r2SCAN predicts that lithium tantalate (R3c) (LiNbO₃ structure, strained along the (11-20) normal, in-plane lattice vectors fixed) (remark: on a k-mesh that may miss the band edges) has a theoretical band gap (at 9% tensile strain) of 4.12 eV, a theoretical band gap (at 12% tensile strain) of 4.13 eV, a theoretical band gap (at 15% tensile strain) of 4.13 eV and a theoretical band gap (at 18% tensile strain) of 4.20 eV.

r2SCAN predicts that an ordered alloy with Sn substituting for 1 of 16 Si atoms in silicon (Fd-3m) (electrically neutral F-43m cell of Si₁₅Sn, shear loading along [11-2] on (111), fully relaxed apart from the imposed shear) (remark: on a k-mesh that may miss the band edges) has a theoretical band gap (from the highest filled to the lowest empty level, so zero if the guest adds carriers, at 0% shear strain) of 0.58 eV, a theoretical band gap (from the highest filled to the lowest empty level, so zero if the guest adds carriers, at 1.4% shear strain) of 0.51 eV, a theoretical band gap (from the highest filled to the lowest empty level, so zero if the guest adds carriers, at 3.5% shear strain) of 0.32 eV, a theoretical band gap (from the highest filled to the lowest empty level, so zero if the guest adds carriers, at 7% shear strain) of 0.00 eV, a theoretical band gap (from the highest filled to the lowest empty level, so zero if the guest adds carriers, at 10.5% shear strain) of 0.00 eV and a theoretical band gap (from the highest filled to the lowest empty level, so zero if the guest adds carriers, at 14% shear strain) of 0.00 eV.

r2SCAN predicts that cleavage along a (10-10) plane decorated with N interstitials in aluminum nitride (P6₃mc) (hexagonal wurtzite, 1.62 nitrogen atoms per square nanometer, equivalent to 1 in 4 planar primitive cells, uncharged cell, parted where the atomic planes lie 1.79 Å apart, aluminum and nitrogen topmost on both new surfaces) (remark: on a k-mesh that may miss the band edges) has a theoretical band gap (at a rigid opening of 0.25 Å) of 1.22 eV, a theoretical band gap (at a rigid opening of 0.45 Å) of 1.25 eV, a theoretical band gap (at a rigid opening of 0.65 Å) of 1.26 eV, a theoretical band gap (at a rigid opening of 0.9 Å) of 1.27 eV, a theoretical band gap (at a rigid opening of 1.4 Å) of 1.22 eV and a theoretical band gap (at a rigid opening of 2.2 Å) of 1.12 eV.

HSE06 on r2SCAN geometries gives germanium (Fd-3m) (compressive loading in the [110] direction, uniaxial stress state) (remark: on a coarse k-mesh that may miss the band edges) a band gap (at r2SCAN's highest stress) of 0.00 eV.

r2SCAN gives an ordered alloy with Al on 1 of 4 Ga sites in GaAs (F-43m) (neutral Ga3AlAs4 cell of symmetry P-43m, in tension along [111], other stresses relaxed) (remark: on a k-mesh that may miss the band edges) a theoretical band gap (from the highest filled to the lowest empty level, so zero if the guest adds carriers, at 12.5% tensile strain) of 0.08 eV, a theoretical band gap (from the highest filled to the lowest empty level, so zero if the guest adds carriers, at 15% tensile strain) of 0.00 eV, a theoretical band gap (from the highest filled to the lowest empty level, so zero if the guest adds carriers, at 16.2% tensile strain) of 0.00 eV, a theoretical band gap (from the highest filled to the lowest empty level, so zero if the guest adds carriers, at 16.9% tensile strain) of 0.08 eV and a theoretical band gap (from the highest filled to the lowest empty level, so zero if the guest adds carriers, at 17.5% tensile strain) of 0.17 eV.

HSE06 on r2SCAN geometries gives gallium oxide (C2/m) (β-Ga2O3 type, a > c > b, monoclinic angle 104°, [100] tension, other stress components relaxed) (remark: on a coarse k-mesh that may miss the band edges) a band gap (at r2SCAN's highest stress) of 3.69 eV.

r2SCAN predicts that HfO2 (P21/c) (baddeleyite structure, axes a < b < c, β = 100°, in tension along [010], other stresses relaxed) (remark: on a k-mesh that may miss the band edges) has a theoretical band gap (at 0% tensile strain) of 4.55 eV, a theoretical band gap (at 1% tensile strain) of 4.57 eV, a theoretical band gap (at 2.5% tensile strain) of 4.61 eV, a theoretical band gap (at 5% tensile strain) of 4.53 eV, a theoretical band gap (at 7.5% tensile strain) of 4.36 eV and a theoretical band gap (at 8.8% tensile strain) of 4.27 eV.

HSE06 gives free-standing monolayer 2H-WTe2 a theoretical band gap of 1.53 eV.

HSE06 on r2SCAN geometries predicts that alumina (R-3c) (corundum structure, equibiaxial tensile strain in the (0001) plane, out-of-plane stress relaxed) (remark: past the first instability in r2SCAN; on a coarse k-mesh that may miss the band edges) has a band gap (at r2SCAN's highest stress) of 3.15 eV.

HSE06 on r2SCAN geometries predicts that gallium nitride (P6₃mc) (wurtzite, (10-10)[0001] shear, all other stress components relaxed) (remark: past the first instability in r2SCAN; on a coarse k-mesh that may miss the band edges) has a band gap (at r2SCAN's highest stress) of 1.31 eV.

HSE06 on r2SCAN geometries predicts that silicon nitride (P6₃/m) (β-Si₃N₄ prototype, sheared along [0001] on (11-20), all other stresses zero) (remark: on a coarse k-mesh that may miss the band edges) has a band gap (at r2SCAN's highest stress) of 4.45 eV.

HSE06 predicts that the MgO (B1) Σ17[1-10](334) STGB (remark: from thin grains and few k-points, so it can be tenths of an eV off) has a theoretical band gap of 5.11 eV, a highest occupied level relative to the bulk valence band maximum of 0.48 eV and a lowest empty level relative to the bulk conduction band minimum of -0.96 eV.

PBEsol predicts that the Σ5 (001) twist grain boundary in diamond-cubic C (remark: from thin grains and few k-points, so it can be tenths of an eV off) has a theoretical band gap of 3.88 eV.